| crystal | space group | method | electron density of states mass [m_e] | effective density of conduction states at 300 K [per cm³] | distance to the next conduction band [eV] | hole mass [m_e] | hole density of states mass [m_e] | effective density of valence states at 300 K [per cm³] |
|---|---|---|---|---|---|---|---|---|
| Er(OH)3 | P63/m | r²SCAN | 0.57 | 1.1e+19 | 1.97 | 1.2 | 1.4 | 4.1e+19 |
| BaSrCaWO₆ | #2 | r²SCAN | 1.7 | 5.6e+19 | 0.03 | 7.6 | 16 | 1.6e+21 |